Relaxed structures from a DFT study of the reaction Al(CH3)2Cl* → Al(CH3)2* + Cl* on Al-terminated γ-TiAl(110) precovered with 6.6 I per nm²

They can include metastable forms and reference structures, such as a clean host or a free molecule. Learned potentials proposed many of the starting structures, and made any amorphous part.

A slab (Al48I9Ti36), relaxed in rev-vdW-DF2 with the first 48 atoms held:
93
Lattice="12.1905 0 0 -4.0635 11.2331 0 0 0 27.5" pbc="T T F"
Al 0 1.404 6
Al 4.064 1.404 6
Al 8.127 1.404 6
Al 0 4.212 6
Al 4.064 4.212 6
Al 8.127 4.212 6
Al 0 7.021 6
Al 4.064 7.021 6
Al 8.127 7.021 6
Al 0 9.829 6
Al 4.064 9.829 6
Al 8.127 9.829 6
Ti 2.032 0 7.404
Ti 6.095 0 7.404
Ti 10.159 0 7.404
Ti 2.032 2.808 7.404
Ti 6.095 2.808 7.404
Ti 10.159 2.808 7.404
Ti -2.032 5.617 7.404
Ti 2.032 5.617 7.404
Ti 6.095 5.617 7.404
Ti -2.032 8.425 7.404
Ti 2.032 8.425 7.404
Ti 6.095 8.425 7.404
Al 0 1.404 8.808
Al 4.064 1.404 8.808
Al 8.127 1.404 8.808
Al 0 4.212 8.808
Al 4.064 4.212 8.808
Al 8.127 4.212 8.808
Al 0 7.021 8.808
Al 4.064 7.021 8.808
Al 8.127 7.021 8.808
Al 0 9.829 8.808
Al 4.064 9.829 8.808
Al 8.127 9.829 8.808
Ti 2.032 0 10.212
Ti 6.095 0 10.212
Ti 10.159 0 10.212
Ti 2.032 2.808 10.212
Ti 6.095 2.808 10.212
Ti 10.159 2.808 10.212
Ti -2.032 5.617 10.212
Ti 2.032 5.617 10.212
Ti 6.095 5.617 10.212
Ti -2.032 8.425 10.212
Ti 2.032 8.425 10.212
Ti 6.095 8.425 10.212
Al 0.004 1.383 11.63
Al 4.05 1.358 11.611
Al 8.123 1.485 11.603
Al 4.041 4.191 11.606
Al 0.038 7.014 11.647
Al 4.072 7.015 11.6
Al 4.07 9.853 11.589
Al 0.037 4.209 11.666
Al 8.106 4.249 11.686
Al 8.092 7.005 11.696
Al 0.008 9.804 11.654
Al 8.106 9.802 11.681
Ti 6.16 0.048 12.924
Ti -2.012 8.333 12.932
Ti 10.069 0.095 12.957
Ti 2.07 2.639 13.043
Ti 5.976 2.834 12.97
Ti 10.186 2.89 13.028
Ti -1.986 5.643 12.985
Ti 2.118 5.629 13.012
Ti 2.088 8.437 13.006
Ti 6.019 8.431 13.039
Ti 5.976 5.6 13.146
Ti -2.039 11.107 13.121
Al 4.151 1.325 14.403
Al -0.028 1.386 14.409
Al 8.075 1.437 14.378
Al 4.048 9.921 14.423
Al 3.875 4.126 14.475
Al 0.487 4.207 14.479
Al 4.018 7.046 14.462
Al 0.934 9.868 14.897
Al 7.228 9.917 14.899
Al 1.019 7.016 15.001
Al 6.987 7.088 15.135
I -2.154 9.331 15.443
Al 6.425 4.317 15.458
I 10.203 4.526 15.477
I 4.074 8.682 16.889
I 7.676 2.439 16.964
I 4.606 0.039 17.111
I 11.434 0.332 17.062
I 4.244 4.383 17.21
I 0.431 6.819 17.496
I 7.792 6.843 17.587
